Relaxed structures from a DFT study of interstitial O near the interface of orthorhombic HfO2(100) on amorphous SiO2

They can include metastable forms and reference structures, such as a clean host or a free molecule. Learned potentials proposed many of the starting structures, and made any amorphous part.

A periodic cell (Hf50O175Si37, charge +1, net moment 1 μB), relaxed in r2SCAN:
262
Lattice="11.2608 0 0 0.0512 11.2991 0 0 0 25.829" pbc="T T T"
O 9.638 7.977 -0.001
O 11.154 10.232 0.029
O 6.7 1.081 0.137
O 2.862 6.018 0.161
O 4.924 7.65 0.21
O 9.267 1.904 0.3
O 0.33 6.758 0.323
O 7.23 8.84 0.27
O 4.846 4.134 0.43
O 2.443 10.918 0.383
Hf 2.41 1.838 0.935
Hf 9.074 4.11 0.942
Hf 1.083 4.95 0.936
Hf 3.54 9.293 1.073
Hf 11.252 8.577 1.171
Hf 6.806 10.69 1.241
Hf 4.614 5.88 1.269
Hf 10.428 0.61 1.425
Hf 5.879 2.786 1.35
Hf 8.197 7.377 1.395
O 8.757 10.694 1.746
O 4.228 1.581 1.779
O 10.867 3.68 1.836
O 6.551 6.175 1.869
O 1.85 8.414 1.891
O 0.954 1.084 2.445
O 7.679 3.313 2.416
O 2.026 3.39 2.432
O 5.329 10.044 2.393
O 9.901 7.894 2.544
O 8.863 5.581 2.57
O 4.157 7.876 2.638
O 6.474 1.006 2.717
O 3.241 5.561 2.665
O 11.003 10.184 2.666
O 0.733 6.093 2.947
O 7.49 8.607 3.004
O 3.026 10.66 3.018
O 9.774 1.608 3.117
O 5.304 3.958 3.052
Hf 4.603 0.502 3.587
Hf 0.274 2.832 3.597
Hf 7.036 5.086 3.629
Hf 2.422 7.287 3.597
Hf 9.245 9.651 3.693
Hf 5.638 8.547 3.946
Hf 7.927 1.802 4.002
Hf 3.429 4.045 4.004
Hf 10.274 6.269 3.998
Hf 1.269 10.827 3.962
O 3.484 1.944 4.454
O 10.304 4.207 4.513
O 5.802 6.482 4.479
O 1.254 8.734 4.501
O 8.072 11.043 4.522
O 0.514 1.274 5.01
O 9.537 8.066 5.041
O 5.052 10.305 5.009
O 7.279 3.549 5.052
O 2.741 5.795 5.114
O 1.674 3.525 5.213
O 8.435 5.799 5.196
O 3.928 8.04 5.239
O 10.677 10.327 5.242
O 6.154 1.286 5.299
O 4.656 4.233 5.73
O 0.168 6.492 5.731
O 6.92 8.776 5.689
O 2.457 11.026 5.718
O 9.126 2.008 5.76
Hf 0.079 8.586 6.239
Hf 2.305 1.779 6.251
Hf 9.078 4.064 6.264
Hf 4.562 6.31 6.252
Hf 6.833 10.842 6.252
Hf 10.329 0.615 6.577
Hf 5.851 2.856 6.635
Hf 1.365 5.1 6.637
Hf 8.094 7.39 6.567
Hf 3.648 9.627 6.587
O 6.403 6.193 7.111
O 1.915 8.506 7.135
O 4.122 1.721 7.175
O 10.902 3.937 7.161
O 8.646 10.766 7.157
O 0.834 1.115 7.571
O 9.868 7.921 7.627
O 5.404 10.186 7.632
O 7.623 3.416 7.707
O 3.157 5.619 7.684
O 8.762 5.649 7.813
O 4.273 7.927 7.841
O 11.008 10.154 7.796
O 6.518 1.139 7.939
O 1.992 3.357 7.91
O 0.776 6.224 8.347
O 7.508 8.503 8.343
O 9.747 1.715 8.423
O 5.26 3.919 8.426
O 3.079 10.758 8.364
Hf 2.505 7.39 8.844
Hf 9.195 9.695 8.85
Hf 4.738 0.616 8.915
Hf 0.183 2.85 8.907
Hf 6.938 5.191 8.878
Hf 10.172 6.396 9.149
Hf 1.226 10.766 9.106
Hf 7.911 1.91 9.316
Hf 3.438 3.999 9.293
Hf 5.689 8.651 9.268
O 5.664 6.543 9.688
O 1.233 8.722 9.669
O 10.308 4.325 9.824
O 3.53 1.933 9.944
O 8.24 11.204 9.941
O 0.647 1.192 10.076
O 2.72 5.786 10.239
O 9.574 8.133 10.223
O 5.146 10.411 10.223
O 10.676 10.337 10.332
O 7.283 3.696 10.394
O 8.386 5.949 10.372
O 3.863 8.131 10.524
O 6.167 1.438 10.588
O 1.604 3.501 10.591
O 11.271 6.533 10.997
O 6.967 8.903 10.958
O 9.132 2.205 11.142
O 4.614 4.259 11.055
O 2.313 10.806 11.12
Hf 4.455 6.343 11.422
Hf 0.115 8.639 11.415
Hf 2.191 1.524 11.454
Hf 9.027 4.267 11.473
Hf 9.963 0.411 11.649
Hf 6.719 10.917 11.631
Hf 1.254 5.217 11.723
Hf 8.215 7.533 11.827
Hf 5.941 3.029 12.05
O 6.368 6.314 12.14
O 1.799 8.179 12.318
Hf 3.361 9.422 12.261
O 10.851 4.025 12.521
O 0.331 1.498 12.576
O 8.451 11.03 12.553
O 2.923 5.787 12.848
O 9.874 8.174 12.874
O 10.983 10.303 12.904
O 3.491 1.18 12.973
O 8.776 5.791 12.963
O 5.117 10.392 13.019
O 6.106 1.263 13.101
O 4.603 7.686 13.142
O 7.498 3.773 13.187
O 1.896 3.371 13.269
Si 0.296 2.872 13.395
O 7.268 8.237 13.531
O 4.636 3.49 13.583
Si 6.093 7.179 13.556
Si 4.785 0.544 13.748
O 0.68 6.136 13.654
Si 10.327 9.281 14.002
Si 7.822 5.119 14.122
O 2.72 9.925 14.11
Si 3.229 3.398 14.275
Si 2.196 6.244 14.295
O 6.476 5.96 14.598
O 10.975 2.676 14.834
O 0.349 8.74 14.815
O 3.15 4.897 15.133
O 2.617 7.524 15.135
Si 1.919 9.003 15.147
O 9.196 9.615 15.107
O 4.748 0.699 15.377
O 2.845 2.371 15.453
O 1.713 5.048 15.481
O 8.71 4.963 15.454
O 0.37 0.306 15.944
Si 11.008 1.77 16.174
Si 4.088 1.836 16.362
O 9.49 7.353 16.398
O 5.014 3.175 16.522
O 9.458 1.572 16.577
Si 9.2 8.944 16.603
Si 9.379 5.772 16.704
O 1.854 9.579 16.671
O 10.776 5.028 17.048
Si 0.588 10.482 17.131
O 0.546 2.637 17.278
O 7.459 3.109 17.27
O 7.779 9.149 17.404
O 10.455 9.655 17.37
Si 6.005 3.605 17.732
Si 8.642 2.186 17.827
O 3.651 1.398 17.859
Si 11.047 3.81 18.102
O 6.049 5.178 18.141
O 8.584 5.578 18.075
O 0.863 0.016 18.479
O 7.988 0.971 18.65
O 9.688 3.102 18.673
Si 7.059 8.915 18.871
O 5.541 2.754 19.021
Si 7.303 5.818 18.994
O 5.442 9.055 19.146
Si 4.236 1.855 19.329
O 0.687 4.307 19.316
O 7.298 7.387 19.288
O 1.262 6.893 19.659
Si 8.407 0.102 19.943
O 7.771 9.948 19.89
Si 0.326 10.943 19.941
O 10.038 11.276 19.996
O 4.707 0.544 20.119
O 0.531 9.362 20.054
Si 1.161 5.428 20.348
O 3.276 2.669 20.369
O 7.46 5.061 20.404
O 3.067 8.727 20.382
Si 1.533 8.226 20.547
Si 4.675 8.781 20.573
O 2.631 5.113 20.907
O 0.984 0.471 21.113
O 7.973 0.915 21.242
O 5.078 4.359 21.173
O 5.176 7.424 21.311
Si 3.566 3.915 21.406
O 0.173 5.505 21.634
Si 4.687 0.177 21.702
Si 6.574 4.623 21.681
O 5.065 9.906 21.678
O 1.065 7.924 22.074
O 3.259 0.435 22.349
O 7.214 3.273 22.267
Si 7.231 1.677 22.415
Si 1.689 0.673 22.534
O 5.74 1.07 22.539
O 6.48 5.773 22.82
Si 0.44 6.604 22.801
Si 5.446 7.023 22.861
O 3.387 3.684 23.007
O 1.4 2.15 23.133
O 4.064 6.698 23.622
O 1.229 10.891 23.641
O 10.34 6.753 23.653
O 6.161 8.222 23.715
O 8.094 1.402 23.764
O 1.595 6.193 23.842
Si 2.526 2.854 24.105
Si 2.8 6.952 24.634
O 3.326 1.74 24.942
O 2.622 8.478 25.144
Si 10.136 6.426 25.24
Si 5.861 8.681 25.215
Si 1.142 11.07 25.225
Si 7.902 1.922 25.252
O 1.882 3.576 25.471
O 10.631 4.773 25.494
O 7.408 3.422 25.612
O 5.191 10.106 25.605
O 0.588 1.24 25.752
O 8.592 5.882 25.797

A periodic cell (Hf50O175Si37, charge +1, net moment 1 μB), relaxed in r2SCAN:
262
Lattice="11.2608 0 0 0.0512 11.2991 0 0 0 25.829" pbc="T T T"
O 11.149 10.246 0.02
O 6.702 1.092 0.126
O 2.861 6.028 0.158
O 4.924 7.662 0.208
O 9.267 1.919 0.301
O 0.327 6.77 0.315
O 7.229 8.855 0.265
O 4.85 4.149 0.417
O 2.438 10.927 0.373
Hf 2.406 1.848 0.93
Hf 9.071 4.122 0.934
Hf 1.08 4.961 0.926
Hf 3.537 9.301 1.06
Hf 11.247 8.59 1.16
Hf 6.802 10.703 1.233
Hf 5.877 2.797 1.337
Hf 4.612 5.889 1.265
Hf 10.425 0.622 1.419
Hf 8.195 7.389 1.385
O 8.753 10.707 1.74
O 4.226 1.597 1.773
O 10.864 3.694 1.829
O 6.549 6.191 1.861
O 1.845 8.428 1.881
O 0.948 1.097 2.438
O 7.673 3.327 2.406
O 2.022 3.402 2.424
O 5.323 10.058 2.384
O 9.896 7.907 2.534
O 8.859 5.594 2.56
O 4.15 7.89 2.631
O 6.471 1.019 2.71
O 3.234 5.574 2.658
O 10.999 10.195 2.659
O 0.728 6.107 2.94
O 5.297 3.976 3.037
O 7.485 8.62 2.996
O 3.02 10.677 3.013
O 9.768 1.621 3.11
Hf 4.598 0.516 3.579
Hf 0.267 2.846 3.589
Hf 7.029 5.1 3.619
Hf 2.415 7.3 3.587
Hf 9.238 9.665 3.684
Hf 5.633 8.561 3.937
Hf 7.921 1.816 3.994
Hf 3.423 4.058 3.995
Hf 10.268 6.282 3.987
Hf 1.264 10.841 3.955
O 3.479 1.958 4.449
O 10.295 4.222 4.504
O 5.793 6.495 4.468
O 1.251 8.747 4.495
O 8.069 11.057 4.518
O 0.507 1.288 5
O 7.271 3.562 5.043
O 9.531 8.079 5.031
O 5.045 10.318 4.999
O 2.734 5.809 5.106
O 1.666 3.541 5.202
O 8.426 5.815 5.183
O 3.921 8.054 5.234
O 10.67 10.34 5.236
O 6.147 1.298 5.295
O 4.648 4.246 5.719
O 0.161 6.506 5.722
O 6.914 8.791 5.679
O 2.448 11.04 5.715
O 9.12 2.024 5.753
Hf 2.294 1.795 6.243
Hf 4.554 6.324 6.243
Hf 0.073 8.597 6.229
Hf 6.823 10.855 6.246
Hf 9.066 4.08 6.251
Hf 10.319 0.629 6.566
Hf 5.838 2.87 6.63
Hf 1.36 5.116 6.627
Hf 8.089 7.404 6.556
Hf 3.638 9.639 6.579
O 10.895 3.951 7.146
O 6.396 6.211 7.097
O 1.903 8.526 7.138
O 4.11 1.732 7.173
O 8.636 10.785 7.157
O 0.821 1.128 7.557
O 9.861 7.936 7.62
O 5.388 10.203 7.617
O 7.614 3.425 7.695
O 3.147 5.635 7.678
O 8.751 5.664 7.795
O 4.26 7.94 7.835
O 11.001 10.166 7.787
O 6.507 1.148 7.941
O 1.988 3.367 7.895
O 0.765 6.238 8.341
O 7.502 8.526 8.33
O 9.74 1.72 8.422
O 5.243 3.935 8.409
O 3.068 10.776 8.371
Hf 2.498 7.398 8.848
Hf 9.191 9.705 8.84
Hf 4.723 0.64 8.912
Hf 0.17 2.879 8.887
Hf 6.927 5.202 8.862
Hf 10.161 6.401 9.143
Hf 1.213 10.763 9.09
Hf 7.904 1.924 9.309
Hf 3.417 4.03 9.295
Hf 5.681 8.664 9.251
O 5.667 6.56 9.669
O 1.237 8.745 9.677
O 10.256 4.323 9.785
O 0.672 1.207 10.047
O 3.523 1.953 9.98
O 8.24 11.21 9.962
O 2.715 5.805 10.24
O 9.56 8.147 10.213
O 5.153 10.427 10.194
O 10.678 10.352 10.327
O 7.272 3.709 10.374
O 8.367 5.964 10.357
O 3.863 8.146 10.518
O 6.154 1.453 10.588
O 1.566 3.535 10.563
O 4.628 4.272 11.024
O 11.237 6.527 10.995
O 6.946 8.913 10.953
O 9.09 2.197 11.142
O 2.36 10.861 11.198
Hf 2.118 1.567 11.415
Hf 4.459 6.352 11.405
Hf 0.093 8.631 11.414
Hf 9.009 4.275 11.456
Hf 6.685 10.924 11.61
Hf 9.885 0.384 11.651
Hf 1.224 5.252 11.797
Hf 8.197 7.538 11.815
Hf 5.947 3.064 12.043
O 6.361 6.315 12.14
O 1.773 8.143 12.3
Hf 3.323 9.372 12.284
O 10.813 3.98 12.464
O 0.248 1.459 12.553
O 8.396 11.005 12.579
O 3.017 5.751 12.826
O 9.856 8.148 12.866
O 10.948 10.276 12.899
O 8.77 5.794 12.95
O 5.031 10.461 12.998
O 6.097 1.287 13.099
O 4.605 7.709 13.143
O 3.463 1.36 13.2
O 1.875 3.243 13.165
O 7.5 3.78 13.187
Si 0.246 2.846 13.355
O 7.254 8.251 13.519
O 4.632 3.532 13.566
Si 6.089 7.183 13.556
Si 4.828 0.564 13.811
O 0.781 5.798 13.752
Si 3.253 2.922 14.049
Si 10.308 9.247 14
Si 7.83 5.128 14.123
O 2.711 9.834 14.148
Si 2.25 6.144 14.237
O 6.487 5.972 14.599
O 11.031 2.679 14.834
O 0.322 8.681 14.802
O 2.87 4.795 15.121
O 9.184 9.594 15.106
O 2.554 7.405 15.157
Si 1.888 8.903 15.163
O 4.815 0.715 15.431
O 2.859 2.313 15.49
O 8.718 4.963 15.454
O 0.392 0.284 15.937
Si 11.045 1.757 16.168
Si 4.114 1.858 16.414
O 2.653 4.843 16.437
O 9.502 7.342 16.407
O 5.045 3.184 16.548
O 9.489 1.576 16.557
Si 9.197 8.93 16.605
Si 9.411 5.758 16.703
O 1.82 9.504 16.679
O 10.811 5.005 17.025
Si 0.587 10.457 17.126
O 0.581 2.618 17.276
O 7.491 3.104 17.28
O 7.776 9.135 17.402
O 10.44 9.659 17.371
Si 8.679 2.177 17.818
Si 6.042 3.608 17.752
O 3.681 1.406 17.903
Si 11.082 3.798 18.091
O 8.634 5.566 18.09
O 6.096 5.18 18.156
O 0.87 0 18.466
O 8.032 0.955 18.634
O 9.727 3.086 18.668
Si 7.08 8.906 18.88
O 5.583 2.761 19.049
Si 7.353 5.814 19.008
O 5.465 9.043 19.156
O 0.715 4.303 19.309
O 7.341 7.383 19.303
Si 4.277 1.865 19.365
O 1.276 6.891 19.654
Si 8.432 0.101 19.942
O 7.797 9.945 19.889
Si 0.349 10.942 19.938
O 10.063 11.279 20.026
O 4.748 0.551 20.147
O 0.549 9.361 20.055
Si 1.176 5.427 20.343
O 3.312 2.674 20.399
O 7.498 5.059 20.422
O 3.084 8.72 20.382
Si 1.55 8.222 20.544
Si 4.691 8.771 20.579
O 2.643 5.118 20.916
O 1.03 0.475 21.094
O 7.975 0.925 21.227
O 5.096 4.39 21.176
O 5.192 7.414 21.314
Si 3.589 3.933 21.419
O 0.181 5.505 21.625
Si 4.712 0.166 21.724
Si 6.595 4.629 21.689
O 5.079 9.894 21.687
O 1.08 7.921 22.071
O 7.21 3.268 22.277
O 3.283 0.427 22.368
Si 7.246 1.672 22.418
Si 1.712 0.68 22.527
O 5.767 1.045 22.572
O 6.502 5.776 22.834
Si 0.448 6.603 22.793
Si 5.46 7.019 22.865
O 3.413 3.702 23.021
O 1.427 2.161 23.119
O 4.074 6.697 23.623
O 10.346 6.759 23.643
O 1.226 10.906 23.631
O 6.167 8.224 23.715
O 8.122 1.405 23.761
O 1.599 6.191 23.838
Si 2.542 2.866 24.104
Si 2.804 6.955 24.626
O 3.335 1.751 24.945
O 2.625 8.483 25.132
Si 7.908 1.931 25.244
Si 10.135 6.437 25.23
Si 5.861 8.691 25.21
Si 1.137 11.084 25.215
O 1.884 3.585 25.465
O 10.63 4.783 25.485
O 7.41 3.431 25.6
O 5.188 10.117 25.595
O 0.585 1.253 25.744
O 8.591 5.894 25.788
O 9.636 7.988 25.816

A periodic cell (Hf50O175Si37, charge +2), relaxed in r2SCAN:
262
Lattice="11.2608 0 0 0.0512 11.2991 0 0 0 25.829" pbc="T T T"
O 11.152 10.235 0.047
O 6.705 1.088 0.13
O 2.869 6.012 0.123
O 4.933 7.659 0.212
O 9.27 1.906 0.287
O 0.347 6.764 0.316
O 7.244 8.85 0.265
O 4.864 4.161 0.406
O 2.457 10.928 0.35
Hf 9.075 4.103 0.94
Hf 2.391 1.842 0.963
Hf 1.092 4.963 0.975
Hf 3.575 9.327 1.097
Hf 11.262 8.579 1.181
Hf 6.813 10.7 1.231
Hf 5.881 2.793 1.327
Hf 4.625 5.896 1.271
Hf 10.421 0.618 1.426
Hf 8.201 7.38 1.391
O 8.758 10.706 1.744
O 4.225 1.601 1.775
O 10.87 3.679 1.836
O 6.559 6.189 1.864
O 1.873 8.425 1.865
O 0.951 1.085 2.446
O 7.671 3.32 2.406
O 2.018 3.385 2.439
O 5.327 10.052 2.376
O 9.898 7.901 2.539
O 3.198 5.562 2.616
O 8.863 5.583 2.568
O 4.171 7.869 2.629
O 6.467 1.018 2.712
O 11.002 10.19 2.666
O 0.721 6.107 2.931
O 5.296 4 3.019
O 7.493 8.62 2.992
O 3.027 10.666 2.99
O 9.769 1.617 3.116
Hf 4.605 0.516 3.586
Hf 0.259 2.835 3.609
Hf 7.041 5.093 3.623
Hf 2.431 7.298 3.593
Hf 9.243 9.664 3.69
Hf 5.65 8.559 3.941
Hf 7.92 1.812 4.004
Hf 3.434 4.055 3.988
Hf 10.271 6.277 3.998
Hf 1.269 10.836 3.961
O 3.494 1.96 4.444
O 10.307 4.222 4.514
O 5.815 6.497 4.477
O 1.244 8.744 4.473
O 8.068 11.054 4.515
O 0.513 1.28 5.01
O 7.277 3.562 5.045
O 9.535 8.076 5.034
O 5.062 10.316 4.992
O 2.747 5.797 5.081
O 1.681 3.522 5.204
O 8.435 5.808 5.199
O 3.912 8.056 5.197
O 10.674 10.344 5.241
O 6.16 1.303 5.305
O 4.665 4.247 5.712
O 0.179 6.509 5.715
O 6.925 8.784 5.685
O 2.474 11.041 5.694
O 9.121 2.023 5.758
Hf 4.571 6.33 6.228
Hf 0.066 8.608 6.224
Hf 2.316 1.784 6.257
Hf 9.059 4.075 6.279
Hf 6.842 10.858 6.253
Hf 10.332 0.641 6.585
Hf 5.845 2.88 6.647
Hf 1.348 5.081 6.598
Hf 8.105 7.395 6.565
Hf 3.665 9.636 6.571
O 10.898 3.933 7.135
O 6.397 6.223 7.138
O 1.909 8.533 7.098
O 4.132 1.746 7.168
O 8.655 10.788 7.159
O 0.841 1.131 7.567
O 3.132 5.619 7.641
O 9.881 7.934 7.622
O 5.403 10.199 7.605
O 7.607 3.445 7.718
O 8.747 5.672 7.828
O 4.298 7.907 7.753
O 11.029 10.171 7.803
O 2.005 3.376 7.918
O 6.515 1.157 7.952
O 0.749 6.193 8.326
O 7.537 8.539 8.325
O 3.084 10.809 8.346
O 9.754 1.733 8.421
O 5.239 3.972 8.436
Hf 2.458 7.336 8.722
Hf 4.735 0.649 8.918
Hf 0.194 2.894 8.904
Hf 6.896 5.228 8.912
Hf 9.23 9.724 8.854
Hf 1.247 10.815 9.121
Hf 10.158 6.418 9.167
Hf 5.756 8.671 9.226
Hf 7.912 1.915 9.329
Hf 3.42 4.075 9.34
O 1.202 8.7 9.655
O 10.307 4.35 9.808
O 5.628 6.634 9.778
O 3.558 1.967 9.986
O 3.651 8.575 10.006
O 8.252 11.194 9.961
O 0.695 1.272 10.063
O 9.552 8.16 10.223
O 5.281 10.452 10.164
O 2.82 5.914 10.267
O 10.699 10.373 10.338
O 7.289 3.707 10.393
O 8.386 5.955 10.38
O 6.198 1.459 10.634
O 1.637 3.584 10.589
O 11.289 6.582 11.006
O 6.964 8.862 11.007
O 9.132 2.185 11.122
O 4.656 4.249 11.088
O 2.206 10.877 11.114
O 3.994 8.306 11.308
Hf 0.104 8.666 11.416
Hf 2.187 1.617 11.466
Hf 9.043 4.242 11.459
Hf 4.518 6.25 11.629
Hf 9.939 0.404 11.673
Hf 6.708 10.894 11.658
Hf 1.208 5.264 11.837
Hf 8.214 7.484 11.855
Hf 5.979 3.017 12.098
O 6.447 6.178 12.245
O 1.799 8.378 12.394
O 10.86 3.942 12.462
O 0.305 1.449 12.566
Hf 3.167 9.846 12.617
O 8.44 11.007 12.583
O 2.93 5.807 12.835
O 9.868 8.151 12.86
O 10.959 10.276 12.94
O 3.433 0.774 12.989
O 8.869 5.722 12.968
O 6.092 1.222 13.108
O 5.185 10.288 13.148
O 1.946 3.207 13.211
O 7.609 3.673 13.214
Si 0.318 2.833 13.379
O 4.687 7.371 13.499
O 4.55 3.321 13.552
O 7.312 8.114 13.604
Si 6.206 6.975 13.735
Si 4.841 0.483 13.828
O 0.761 5.794 13.784
Si 10.283 9.24 14.021
Si 8.024 4.983 14.171
Si 3.183 3.443 14.372
Si 2.233 6.072 14.36
O 2.62 9.868 14.485
O 6.704 5.786 14.733
O 11.068 2.66 14.84
O 0.255 8.657 14.867
O 2.898 4.821 15.148
O 9.121 9.573 15.089
O 2.446 7.356 15.296
O 4.801 0.657 15.438
O 2.863 2.275 15.447
Si 1.779 8.827 15.382
O 8.962 4.833 15.463
O 0.37 0.249 15.977
Si 11.071 1.751 16.177
Si 4.088 1.798 16.395
O 9.458 7.32 16.402
O 9.508 1.604 16.539
O 5.023 3.128 16.547
Si 9.095 8.902 16.587
Si 9.477 5.736 16.731
O 1.63 9.409 16.895
O 10.899 5.085 17.152
Si 0.43 10.459 17.209
O 0.614 2.635 17.263
O 7.478 3.03 17.314
O 7.652 9.082 17.34
O 10.267 9.684 17.405
Si 8.719 2.158 17.829
Si 6.023 3.538 17.759
O 3.636 1.368 17.893
O 8.6 5.512 18.049
Si 11.132 3.792 18.122
O 6.067 5.108 18.162
O 0.618 0.088 18.513
O 8.178 0.885 18.641
O 9.758 3.091 18.665
Si 7.017 8.862 18.842
O 5.557 2.683 19.049
Si 7.33 5.766 18.979
O 5.414 9.019 19.152
O 7.292 7.338 19.253
Si 4.226 1.825 19.36
O 0.776 4.227 19.361
O 1.275 6.859 19.649
O 7.761 9.889 19.84
Si 8.411 0.028 19.981
O 0.596 9.354 19.978
Si 0.282 10.921 20.011
O 4.656 0.511 20.166
O 10.004 11.14 20.324
O 3.288 2.669 20.4
O 7.501 5.036 20.408
Si 1.198 5.4 20.353
O 3.083 8.681 20.431
Si 1.543 8.199 20.524
Si 4.687 8.757 20.595
O 2.669 5.136 20.94
O 1.048 0.452 21.109
O 7.824 0.884 21.19
O 5.109 4.352 21.183
O 5.223 7.404 21.314
Si 3.594 3.923 21.415
O 0.186 5.48 21.625
Si 4.683 0.147 21.747
Si 6.609 4.608 21.681
O 5.084 9.881 21.704
O 1.018 7.931 22.043
O 7.224 3.254 22.285
O 3.269 0.38 22.441
Si 7.198 1.657 22.416
Si 1.7 0.647 22.55
O 5.704 1.069 22.596
O 6.519 5.755 22.83
Si 0.431 6.599 22.77
Si 5.492 7.006 22.857
O 3.397 3.698 23.021
O 1.425 2.125 23.162
O 4.095 6.694 23.61
O 10.341 6.736 23.642
O 1.189 10.876 23.645
O 8.096 1.374 23.747
O 6.192 8.206 23.722
O 1.603 6.203 23.804
Si 2.538 2.868 24.107
Si 2.816 6.937 24.588
O 3.374 1.79 24.974
O 2.632 8.455 25.143
Si 7.908 1.919 25.227
Si 10.15 6.42 25.226
Si 5.875 8.68 25.209
Si 1.129 11.072 25.225
O 1.881 3.578 25.482
O 10.651 4.776 25.505
O 7.417 3.42 25.596
O 5.197 10.106 25.595
O 0.592 1.245 25.754
O 8.61 5.879 25.795
O 9.656 7.97 25.823
